crystal & symmetry & functional & result \\
\hline
ScPdAg & Cmcm & DFT-HSE06 & density of states N(E) averaged over approximately EF ± 0.2 eV 0.347 states/eV per atom; Voigt–Reuss–Hill shear modulus 38.56 GPa; polycrystalline Young's modulus (Hill) 103.1 GPa; Poisson's ratio (Hill) 0.337; longitudinal wave velocity of the polycrystalline aggregate 4.397 km/s; polycrystalline transverse sound velocity 2.179 km/s \\
InGaB2N4 & I-42m & LAK & theoretical Eg (direct) 2.685 eV \\